Computed values

## sapphire (aluminium oxide), sulfur replacing oxygen (S(O))
r2SCAN results
sulfur Bader net charge at a total defect charge of +5: 1.84 e
sulfur Bader net charge at a total defect charge of +4: 1.12 e